Simulation summary

Fe$_7$InN$_2$ (space group Fm$\bar{3}$m) by PBEsol => mean atomic volume 10.6 A^3/atom
NaHgPbSb (space group F$\bar{4}$3m), selenium substitutional on antimony, site fraction 1/8 by HSE06 => computed E$_{LUMO}$ − E$_{HOMO}$ 0.000 eV
AgI (space group P6$_3$mc), neutral iodine monovacancy (site 2 of 2), 32-atom simulation cell by DSH => computed E$_{LUMO}$ − E$_{HOMO}$ 0.000 eV
Hf2ZrS2Se4, neutral Hf vacancy in a sheet, 27-atom cell by HISS (remark: doubtful: the cell, or its vacuum, may be too small for this result) => E$_{vac}$ − E$_{VBM}$ 6.83 eV
CrPd$_5$Au$_6$ (space group Immm), (001) surface plane, 11.9 Å thick by r2SCAN (remark: not the ground state) => net magnetization 0.34 μ_B/atom
W$_3$AlO$_8$ (space group P$\bar{1}$) by HSE06 => DOS within ~0.4 eV of E$_F$ 0.206 states/eV per atom
BaZnSe$_2$ (space group P4$_2$/m), antimony substitutional on zinc, site fraction 1/8 by PBEsol => total magnetic moment per cell 1 μB, maximum site-projected spin moment 0.185 μB
Sc$_8$InS$_4$ (space group I4/m), (101) surface plane, 3.4 Å thick by HSE06 => workfunction 2.96 eV
Cs2ZnCl3F2 (space group Amm2) by PBEsol => mean atomic volume 26.1 A^3/atom
AlB3P2As2 (space group P3m1), S substituting for P (site 1 of 2), 1 in 8 by r2SCAN => unit cell dimension a 3.425 Å, unit-cell edge length c 11.60 Å, average distance from the impurity site to the 4 nearest atoms 2.141 Å, relative change in volume per atom 0.724 %
Y$_3$Ga$_2$SnGe (space group Cm) by PET-OMat-S (machine-learned potential) => v$_t$ (polycrystal) 2.594 km/s, Debye temperature from elastic constants 298.9 K
HfTiSi4 (space group Pmma) by PBEsol => lowest Γ-point phonon frequency excluding acoustic modes (imaginary reported as negative) 92.97 1/cm
Mg3Sc4Al (space group P4/mmm), (110) surface, 7.4 Å film by vdW-DF2 => DOS within ~0.2 eV of E$_F$ 1.354 states/eV per atom
CeS$_2$ (space group P4/nmm), (100) surface plane, 12.0 Å thick by BEEF-vdW => electron affinity 6.46 eV
Ag$_2$Cu$_2$In (space group R$\bar{3}$m) by LDA (remark: doubtful: it includes the strain energy of another functional's geometry) => ΔE$_f$ 0.17 eV/atom
In$_2$AlAs$_3$ (space group P$\bar{3}$m1) by r2SCAN => DOS within ~0.2 eV of E$_F$ 0.455 states/eV per atom
tetragonal perovskite CsSrCl$_3$, iodine substitutional on chlorine (2-fold site), site fraction 1/18 by r²SCAN+rVV10 => substitution energy 1.03 eV
MnPd$_{14}$Au (space group P4/mmm), copper substitutional on palladium (site 3 of 5), site fraction 1/28 by PBEsol => DOS within ~0.4 eV of E$_F$ 1.372 states/eV per atom, spin polarization P close to the Fermi level 5.68 %, maximum site-projected spin moment 3.978 μB
Zr2TiFe2Cu (space group I4/mmm) by r2SCAN => mean atomic volume 15.3 A^3/atom
ZrAg$_3$S$_4$ (space group P$\bar{4}$3m), neutral antisite silver on the zirconium sublattice, 32-atom cell, chemical potentials of the pure elements by PBEsol => formation enthalpy 6.36 eV
CoPdNi$_2$Si$_4$ (space group Pm), platinum substitutional on nickel (6-fold site), 25% Pt substitution by LDA => DOS within ~0.4 eV of E$_F$ 0.292 states/eV per atom
Sn$_5$Ge$_7$ (space group P3m1), gallium substitutional on germanium (site 1 of 7), site fraction 1/21 by PBEsol => computed E$_{LUMO}$ − E$_{HOMO}$ 0.000 eV
CoSnPb (space group P4/mbm) by PBEsol => mean atomic volume 19.0 A^3/atom
Fr$_2$Te$_3$ (space group Cmc2$_1$), (110) surface plane, 13.9 Å thick by HSE12 => computed minimum vertical band gap 1.837 eV